Calculations on MgCuF5 [P2_1/c, #14] with r²SCAN yield an effective electron mass at 3° to the c direction of 3.0 m0 and an electron eff. mass (3° off the (100) normal) of 45 m0.

Calculations on Mo2N [Pmm2] with r²SCAN yield a mean Bader charge on molybdenum atoms of 0.75 e and a mean Bader charge on nitrogen atoms of -1.49 e.